When rhombohedral Y₁₄N₉S₅ [R3̄m] is calculated with r2SCAN, the formation energy is -2.07 eV/atom. We ran r2SCAN on the (100) facet of triclinic Zn(OH)₂·H₂O [P1] and found that its surface energy is 0.35 J/m2. When orthorhombic Cu₃SbTe₂Br₂ [Pmma] is calculated with HSE06+D3, the formation energy is -0.09 eV/atom. When trigonal CuScSe₂ [P3̄m1] is calculated with r²SCAN+rVV10, the calculated least direct gap is 1.87 eV. We ran DD-r²SCANH with spin-orbit coupling on tetragonal InPSe₂S₂ [P4̄] and found that its calculated band gap is 3.10 eV. When orthorhombic KBaSr₂Ca₄Nb₈O₂₄ [Pmmm] is calculated with r2SCAN, the width of the clear window above the lowest plasmon is 2.62 eV, the width of the hyperbolic range of photon energy is 0.00 eV, the chroma C* is 69, the lightness L* is 42, the redness a* is 63 and the yellowness b* is 28. When YAgO2 [P21/c] is calculated with r2SCAN, the bulk modulus is 120 GPa. When rhombohedral HfTi₄InGaC₃ [R3m] is calculated with r2SCAN, the bulk modulus is 153 GPa. We ran r²SCAN+rVV10 on orthorhombic Sb₂SeS₂ [Pnma] and found that its bulk modulus is 30 GPa. When monoclinic AgBi₈Cu₇O₈Se₂S₆ [C2] is calculated with r²SCAN+rVV10, the magnetic moment is 0.00 μB/atom. We ran linear response in r²SCAN on rhombohedral Tm₃Pt₄ [R3̄] and found that its electron-phonon coupling λ in r2SCAN is 0.28. When the (101) facet of orthorhombic InSnGeAs [Pmn2₁] is calculated with r²SCAN+rVV10, the surface energy is 0.87 J/m2. When hexagonal Zn₃In [P6₃/mmc] is calculated with r²SCAN+rVV10, from the Fermi surface, the mean plasma frequency is 9.59 eV. We ran r2SCAN on tetragonal IrPdIn₂ [P4/mmm] and found that its volume is 17.1 Å³/atom. When NaBaMgGaS4 [I-4] is calculated with r2SCAN, the hydrostatic piezoelectric coefficient is 0.0 pC/N, the largest piezoelectric shear coefficient is 53.4 pC/N and the largest coupling of a shear thickness vibration is 13.8 %. When monoclinic Al₃Te₅ [P2₁] (gap: own, wavelength: 248, period: 100, width: 30, height: 150) is calculated with Meep, on r²SCAN, the wire-grid extinction ratio at 248 nm is 35.9 dB and the wire-grid transmittance at 248 nm is 44 %.